Computed values

Calculations on AgGaSn2 in P4/mmm with r²SCAN yield an absorption cross section per unit volume of a small sphere in water from 400 to 700 nm of 5.7 μm²/μm³ and an absorption cross section per unit volume of a small sphere in water from 700 to 1350 nm of 1.6 μm²/μm³. With r²SCAN, we obtain for CuGaPPd4 in P4/mmm an absorption cross section per unit volume of a small sphere in water from 400 to 700 nm of 18 μm²/μm³ and an absorption cross section per unit volume of a small sphere in water from 700 to 1350 nm of 5.8 μm²/μm³. With r²SCAN, we obtain for AgInRhSc in F-43m an absorption cross section per unit volume of a small sphere in water from 400 to 700 nm of 18 μm²/μm³ and an absorption cross section per unit volume of a small sphere in water from 700 to 1350 nm of 8.1 μm²/μm³. Calculations on 2H-NbSe2 in P63/mmc with r2SCAN+rVV10 yield an absorption cross section per unit volume of a small sphere in water from 400 to 700 nm of 6.7 μm²/μm³ and an absorption cross section per unit volume of a small sphere in water from 700 to 1350 nm of 2.9 μm²/μm³. Calculations on Cu3Y in Pmmn with r²SCAN yield an absorption cross section per unit volume of a small sphere in water from 400 to 700 nm of 26 μm²/μm³ and an absorption cross section per unit volume of a small sphere in water from 700 to 1350 nm of 3.5 μm²/μm³. With r²SCAN, we obtain for CsCl-type RhSm an absorption cross section per unit volume of a small sphere in water from 400 to 700 nm of 18 μm²/μm³ and an absorption cross section per unit volume of a small sphere in water from 700 to 1350 nm of 6.5 μm²/μm³. With r²SCAN, we obtain for Co5Fe in P-62m an absorption cross section per unit volume of a small sphere in water from 400 to 700 nm of 10 μm²/μm³ and an absorption cross section per unit volume of a small sphere in water from 700 to 1350 nm of 4.7 μm²/μm³. With r²SCAN, we obtain for Ni6AlAs in P4/mmm an absorption cross section per unit volume of a small sphere in water from 400 to 700 nm of 17 μm²/μm³ and an absorption cross section per unit volume of a small sphere in water from 700 to 1350 nm of 2.4 μm²/μm³. Calculations on AlCuPdZr in P-6m2 with r²SCAN yield an absorption cross section per unit volume of a small sphere in water from 400 to 700 nm of 13 μm²/μm³ and an absorption cross section per unit volume of a small sphere in water from 700 to 1350 nm of 7.5 μm²/μm³. With r²SCAN, we obtain for GaSnY in P3m1 an absorption cross section per unit volume of a small sphere in water from 400 to 700 nm of 10 μm²/μm³ and an absorption cross section per unit volume of a small sphere in water from 700 to 1350 nm of 4.2 μm²/μm³. Calculations on MoV2W3 in C2/m with r²SCAN yield an absorption cross section per unit volume of a small sphere in water from 400 to 700 nm of 11 μm²/μm³ and an absorption cross section per unit volume of a small sphere in water from 700 to 1350 nm of 4.1 μm²/μm³. With r²SCAN, we obtain for YScMgCo in P4mm an absorption cross section per unit volume of a small sphere in water from 400 to 700 nm of 19 μm²/μm³ and an absorption cross section per unit volume of a small sphere in water from 700 to 1350 nm of 6.9 μm²/μm³. With r2SCAN+rVV10, we obtain for Ni2PtSe6 in C2/m an absorption cross section per unit volume of a small sphere in water from 400 to 700 nm of 16 μm²/μm³ and an absorption cross section per unit volume of a small sphere in water from 700 to 1350 nm of 5.0 μm²/μm³. With r²SCAN, we obtain for In4PtRh3 in I4/mmm an absorption cross section per unit volume of a small sphere in water from 400 to 700 nm of 21 μm²/μm³ and an absorption cross section per unit volume of a small sphere in water from 700 to 1350 nm of 8.0 μm²/μm³. With r²SCAN, we obtain for PtSr4 in Pm-3m an absorption cross section per unit volume of a small sphere in water from 400 to 700 nm of 50 μm²/μm³ and an absorption cross section per unit volume of a small sphere in water from 700 to 1350 nm of 6.8 μm²/μm³. With r²SCAN, we obtain for F6Fr3Zn in Fm-3m an absorption cross section per unit volume of a small sphere in water from 400 to 700 nm of 5.7 μm²/μm³ and an absorption cross section per unit volume of a small sphere in water from 700 to 1350 nm of 5.9 μm²/μm³. With r²SCAN, we obtain for LaNPtSi in P4/nmm an absorption cross section per unit volume of a small sphere in water from 400 to 700 nm of 14 μm²/μm³ and an absorption cross section per unit volume of a small sphere in water from 700 to 1350 nm of 12 μm²/μm³. With r²SCAN, we obtain for Sr3Mg4In2 in C2/m an absorption cross section per unit volume of a small sphere in water from 400 to 700 nm of 27 μm²/μm³ and an absorption cross section per unit volume of a small sphere in water from 700 to 1350 nm of 5.2 μm²/μm³. With r2SCAN+rVV10, we obtain for AgCr2Te4 in Fd-3m an absorption cross section per unit volume of a small sphere in water from 400 to 700 nm of 13 μm²/μm³ and an absorption cross section per unit volume of a small sphere in water from 700 to 1350 nm of 9.0 μm²/μm³. Calculations on Mo5W3 in Im-3m with r²SCAN yield an absorption cross section per unit volume of a small sphere in water from 400 to 700 nm of 9.3 μm²/μm³ and an absorption cross section per unit volume of a small sphere in water from 700 to 1350 nm of 4.8 μm²/μm³. With r2SCAN+rVV10, we obtain for Ge2La6Se3Te in C2/m an absorption cross section per unit volume of a small sphere in water from 400 to 700 nm of 15 μm²/μm³ and an absorption cross section per unit volume of a small sphere in water from 700 to 1350 nm of 9.3 μm²/μm³. Calculations on PtBi2S in R-3m with r²SCAN yield an absorption cross section per unit volume of a small sphere in water from 400 to 700 nm of 11 μm²/μm³ and an absorption cross section per unit volume of a small sphere in water from 700 to 1350 nm of 4.9 μm²/μm³. With r2SCAN+rVV10, we obtain for InPo2Y in R-3m an absorption cross section per unit volume of a small sphere in water from 400 to 700 nm of 5.3 μm²/μm³ and an absorption cross section per unit volume of a small sphere in water from 700 to 1350 nm of 0.22 μm²/μm³. Calculations on Sc2Pt2Ga3Al in Cm with r²SCAN yield an absorption cross section per unit volume of a small sphere in water from 400 to 700 nm of 16 μm²/μm³ and an absorption cross section per unit volume of a small sphere in water from 700 to 1350 nm of 5.3 μm²/μm³. With r²SCAN, we obtain for Ni4Sb3As in P-6m2 an absorption cross section per unit volume of a small sphere in water from 400 to 700 nm of 20 μm²/μm³ and an absorption cross section per unit volume of a small sphere in water from 700 to 1350 nm of 4.5 μm²/μm³. Calculations on Mg4Pd2Cu in R-3m with r²SCAN yield an absorption cross section per unit volume of a small sphere in water from 400 to 700 nm of 27 μm²/μm³ and an absorption cross section per unit volume of a small sphere in water from 700 to 1350 nm of 2.2 μm²/μm³. Calculations on Co3PW2 in P63/mmc with r²SCAN yield an absorption cross section per unit volume of a small sphere in water from 400 to 700 nm of 10 μm²/μm³ and an absorption cross section per unit volume of a small sphere in water from 700 to 1350 nm of 3.2 μm²/μm³. Calculations on Sr2CaZn2 in P4/mbm with r²SCAN yield an absorption cross section per unit volume of a small sphere in water from 400 to 700 nm of 68 μm²/μm³ and an absorption cross section per unit volume of a small sphere in water from 700 to 1350 nm of 4.8 μm²/μm³. Calculations on TaNbVW in F-43m with r²SCAN yield an absorption cross section per unit volume of a small sphere in water from 400 to 700 nm of 12 μm²/μm³ and an absorption cross section per unit volume of a small sphere in water from 700 to 1350 nm of 4.6 μm²/μm³. Calculations on Al16Ni7Ti6 in Fm-3m with r²SCAN yield an absorption cross section per unit volume of a small sphere in water from 400 to 700 nm of 14 μm²/μm³ and an absorption cross section per unit volume of a small sphere in water from 700 to 1350 nm of 4.2 μm²/μm³. Calculations on CaGaPt2 in R-3m with r²SCAN yield an absorption cross section per unit volume of a small sphere in water from 400 to 700 nm of 21 μm²/μm³ and an absorption cross section per unit volume of a small sphere in water from 700 to 1350 nm of 4.8 μm²/μm³. With r²SCAN, we obtain for Rh4IrPt4 in I4/mmm an absorption cross section per unit volume of a small sphere in water from 400 to 700 nm of 7.6 μm²/μm³ and an absorption cross section per unit volume of a small sphere in water from 700 to 1350 nm of 1.6 μm²/μm³.